Computed values

1. InGa₂Al₂P₅ in I4̄m2, in the InGa₂Al₂As₅ lattice: DFT-HSE06 average nearest-neighbor distance 2.482 Å, average distance from the P site to its 4 nearest neighbors 2.499 Å